Formula  Space group  Case  Functional  Remark  Result
IrTi2  Fd-3m, no. 227  biaxial ε_∥ = -1.2%, (111) plane  PBEsol  -  mean density of states in a window of roughly ±0.4 eV centred on E_F 1.240 states/eV per atom; strain energy 3.513 meV atom⁻¹; average in-plane stress (σ_xx + σ_yy)/2 (tensile > 0) -2.831 GPa
FeGaLa3S7  P63, no. 173  AFM, alternating (0001) planes  r2SCAN  -  mean density of states in a window of roughly ±0.4 eV centred on E_F 0.222 states/eV per atom; largest on-site spin moment 3.269 μB
Nb2PtS8Ti  P3m1, no. 156  at 1.5 gigapascals  SG4  -  mean density of states in a window of roughly ±0.4 eV centred on E_F 0.379 states/eV per atom
RePdO4  P21/c  -  SOGGA11  -  mean density of states in a window of roughly ±0.4 eV centred on E_F 0.468 states/eV per atom
C14 Cr2Ti  P63/mmc, no. 194  -  LDA  -  mean density of states in a window of roughly ±0.4 eV centred on E_F 0.800 states/eV per atom
NbRu6Ti5  Immm, no. 71  -  vdW-DF-cx  -  mean density of states in a window of roughly ±0.4 eV centred on E_F 0.500 states/eV per atom
Cd2Si2PAs3  Cm  P1 order with 50% unlike pairs  PBEsol  -  mean density of states in a window of roughly ±0.4 eV centred on E_F 0.125 states/eV per atom; energy relative to the C2 ordering 85.64 meV atom⁻¹
CdO8Pd4  R-3m, no. 166  -  PBEsol  -  mean density of states in a window of roughly ±0.4 eV centred on E_F 0.610 states/eV per atom
Nb3Si2Sn2Ti  P3m1, no. 156  -  optB88-vdW  -  mean density of states in a window of roughly ±0.4 eV centred on E_F 0.534 states/eV per atom
Pd2PuSi2  I4/mmm, no. 139  biaxial ε_∥ = +0.8%, (110) plane  r2SCAN  -  mean density of states in a window of roughly ±0.4 eV centred on E_F 0.959 states/eV per atom; largest on-site spin moment 5.005 μB
AgFe2Ga3  P4/mmm, no. 123  AFM, alternating (110) planes  r2SCAN  -  mean density of states in a window of roughly ±0.4 eV centred on E_F 0.507 states/eV per atom; largest on-site spin moment 2.248 μB
NbCo2  P63/mmc  -1.6% biaxial strain in the (0001) plane  r2SCAN  -  mean density of states in a window of roughly ±0.4 eV centred on E_F 1.315 states/eV per atom; spin polarization around the Fermi energy -9.50 %; largest on-site spin moment 1.298 μB
HfS2Te2W  P-3m1, no. 164  at 3 gigapascals  HSE06+D3(BJ)  -  mean density of states in a window of roughly ±0.4 eV centred on E_F 0.348 states/eV per atom
NiTaTe5  Cmcm, no. 63  -  rev-vdW-DF2  doubtful  mean density of states in a window of roughly ±0.4 eV centred on E_F 0.339 states/eV per atom
BaWO3  Pm-3m  on the lattice of SrWO3  r2SCAN  -  mean density of states in a window of roughly ±0.4 eV centred on E_F 0.321 states/eV per atom
Zr4Mn2Ir4NiPtAl4  I-42m  -  HSE06  -  mean density of states in a window of roughly ±0.4 eV centred on E_F 0.234 states/eV per atom